[r2SCAN] monoclinic Zr6Ga2C in P2_1/c, dilute-limit Cu incorporation: enthalpy of solution of Cu = -0.11 eV, Cu solution enthalpy at saturation = 0.27 eV, change in crystal volume on incorporating a single copper impurity = -2.5 Å^3, change in heat of solution ΔH_sol on going from the elemental reference to saturation = 0.38 eV
[PBEsol] YRu2 in P63/mmc: net magnetization = 0.0 μB/atom
[HSE06] Tl4P2O7 in P-3m1: calculated electronic band gap = 3.6 eV
[r2SCAN] Ta5Ga2Si in I4/mcm: net magnetization = 0.0 μB/atom
[r²SCAN, against HSE06's band edges] rhombohedral LaBiO3 in R3c, point defect Zn_i: donor depth below E_c = 2.00 eV, acceptor transition level relative to the valence band maximum = 3.00 eV, depth ΔE of the deepest defect level from the closer of E_c and E_v = 2.00 eV
[RPBE] monoclinic thallium antimonide in C2/m, (401) face: surface formation energy = 0.0 J/m2
[the study of a molecule's splitting in DFT (r²SCAN, on a path from the gas that only a learned potential relaxed)] orthorhombic SrSc2Pt3 in Pnma, (102) face (remark: on (102)): r²SCAN barrier height E_b for dissociative chemisorption of gaseous H2S = 0.00 eV
[PBEsol] La2C in R-3m: crystal density = 6.04 g/cc, E_hull (compound itself excluded from the hull) = -20 meV atom⁻¹, total density of states (TDOS) at E_F = 0.64 per eV per atom